Within r2SCAN, orthorhombic PdK₂Cs₂Te₂Cl₂ (Pbam, orthorhombic) is found to have an electronic permittivity by r2SCAN of 4.98.
Within r2SCAN, monoclinic Cd₂Sb₂AsI (C2/c, monoclinic) is found to have an electronic permittivity by r2SCAN of 11.26.
orthorhombic CuSm₂RbS₄ (Cmcm, orthorhombic) was studied in r2SCAN, where its electronic permittivity by r2SCAN equals 5.95.
Within r2SCAN, rhombohedral Al₂InScO₆ (R3, rhombohedral) is found to have an electronic permittivity by r2SCAN of 3.87.